First-principles data

| crystal | symmetry | case | theory | remark | result |
|---|---|---|---|---|---|
| AgLiGe | P63mc, #186 | at the lattice parameters of LiGaGe | PBEsol | - | product of resistivity and electron mean free path along the c direction 8.822 10⁻¹⁶ Ω m² |
| LuRu2Si2 | I4/mmm | - | PBEsol | - | product of resistivity and electron mean free path along the c direction 9.507 10⁻¹⁶ Ω m² |
| Ta2NbCN2 | P-6m2, #187 | at the lattice parameters of NbW2CN2 | PBEsol | - | product of resistivity and electron mean free path along the c direction 32.52 10⁻¹⁶ Ω m² |
| hcp Re | - | biaxially strained by -2.4% in the (0001) plane | PBEsol | - | product of resistivity and electron mean free path along the c direction 4.060 10⁻¹⁶ Ω m²; energy difference ΔE with respect to the unstrained lattice 45.96 meV/atom; average in-plane stress (tensile positive) -21.86 GPa |
| WTa2CN2 | P3m1, #156 | - | PBEsol | doubtful | product of resistivity and electron mean free path along the c direction 118.6 10⁻¹⁶ Ω m² |
| epsilon-HfH2 | I4/mmm, #139 | biaxially strained by +1.6% in the (001) plane | PBEsol | - | product of resistivity and electron mean free path along the c direction 18.63 10⁻¹⁶ Ω m²; energy difference ΔE with respect to the unstrained lattice 2.618 meV/atom; average in-plane stress (tensile positive) 3.138 GPa |
| rutile-type RuO2 | - | uniaxially strained by -0.5% along [001] | r2SCAN | - | product of resistivity and electron mean free path along the c direction 14.43 10⁻¹⁶ Ω m²; energy difference ΔE with respect to the unstrained lattice 0.373 meV/atom; uniaxial stress (+ tensile, − compressive) -2.147 GPa |
| δ-WC | - | - | r2SCAN | - | product of resistivity and electron mean free path along the c direction 31.91 10⁻¹⁶ Ω m² |